Computed values

According to r²SCAN+rVV10, hydrogenated amorphous silicon carbonitride (SiCN:H) with 21% H (remark: the glass is a bond-switching model) has a mass density (ρ_m) of 2.51 g/cm³.
According to PBEsol, randomly distributed substitutional Ni on Mo sites in Mo (Im-3m, #229) (12.0 per 100 lattice sites) has a crystallographic density D_x of 10.3 g/cm³ and a volume change relative to the perfect crystal with the same number of lattice sites (uncertainty at least 0.5 percentage points) of -3.3 %.
At the r²SCAN+rVV10 level, Hf0.5Zr0.5O2 in the tetragonal P42/nmc phase with 6.25% magnesium and 12.5% tantalum substitution on the cation sublattice (stress-free, one quasi-random Hf13Zr13Ta4Mg2O64 cell) (remark: the tetragonal cell is distorted, and is tetragonal only on average) shows a volumetric mass density of 8.325 g/cm³ and an effective infrared-active mode frequency of 210 cm^-1.
According to r²SCAN+rVV10, Sr-doped m-Hf0.5Zr0.5O2 (space group P21/c), 3.12 cat.% Sr, with 1.56% compensating and 3.12% uncompensated vacancies on the O sites (stress-free, one quasi-random Zr16Hf15SrO61 cell) has a volumetric mass density of 7.781 g/cm³ and an effective infrared-active mode frequency of 346 cm^-1.
At the PBEsol level, vacancies created by randomly removing Al atoms in Zr4Al3 (P6/mmm, #191) (6.2 per 100 lattice sites, or 14% of the Al sites) shows a crystallographic density D_x of 5.43 g/cm³ and a volume change relative to the perfect crystal with the same number of lattice sites (uncertainty at least 0.5 percentage points) of -1.4 %.
According to PBEsol, randomly distributed substitutional Sb on Si sites in CoSi2 (Fm-3m, #225) (12.1 per 100 lattice sites, or 18% of the Si sites) has a crystallographic density D_x of 5.99 g/cm³ and a volume change relative to the perfect crystal with the same number of lattice sites (uncertainty at least 0.5 percentage points) of 10.1 %.
At the PBEsol level, randomly distributed substitutional Zn on W sites in W (Im-3m, #229) (3.0 per 100 lattice sites) shows a crystallographic density D_x of 19.3 g/cm³ and a volume change relative to the perfect crystal with the same number of lattice sites (uncertainty at least 0.5 percentage points) of -0.4 %.
According to r²SCAN+rVV10, monoclinic ZrO2 of space group P21/c doped with Al at a 6.25% cation-site fraction and Cl at a 3.12% anion-site fraction (stress-free, one quasi-random Zr30Al2O62Cl2 cell) has a volumetric mass density of 5.641 g/cm³ and an effective infrared-active mode frequency of 343 cm^-1.
At the rev-vdW-DF2 level, solid Zn(C4H7)2 (C4H7 has SMILES [CH-]=C(C)C) (chain structure, space group P21, 16 formula units per primitive cell) shows a mass per unit volume of 1.412 g/cm³ and a length of the crystallographic unique axis of 9.789 angstrom.
According to PBEsol, structurally amorphous Rh35Ti65 (melt-quenched) (remark: a learned potential made the glass) has a density d of 7.19 g/cm³.